Simulation summary

compound & space group & functional & remark & result \\
\hline
Cs$_{2}$Li$_{2}$SSe & P4mm, tetragonal & HSE06 & - & formation energy per atom -1.28 eV atom⁻¹ \\
Sr$_{2}$MgZr$_{3}$N$_{6}$ & C2/m, monoclinic & SCAN & doubtful: it includes the strain energy of another functional's geometry & mixing energy relative to SrZrN$_{2}$ and MgZrN$_{2}$ in the R-3m structure 74.26 meV atom⁻¹ \\
KAgCdSe$_{2}$ & P2/c, monoclinic & HSE06 & - & calculated energy band gap 2.45 eV \\
LiAuO$_{2}$ & Cmcm, orthorhombic & SevenNet-0 (machine-learned potential) & - & mean atomic volume 12.5 Å^3/atom \\
VRh$_{3}$ & R-3m, rhombohedral & HISS & - & calculated energy band gap 0.00 eV \\
Ca$_{2}$ZrMnO$_{6}$ & Fm-3m, cubic & HSE06 & not the ground state & density 4.522 g/cc; average nearest-neighbor distance 2.058 Å; lattice parameter a 7.794 Å; average Ca-site bond length (12 nearest neighbors) 2.757 Å \\
GeSi$_{3}$ & Cmcm, orthorhombic & WC & - & mean atomic volume 20.7 Å^3/atom \\
BaCa$_{3}$ZnTe$_{5}$ & Cm, monoclinic & PET-OMAD-S+D3(BJ) (machine-learned potential) & without LO-TO splitting & highest optical phonon frequency at Γ 220 cm-1 \\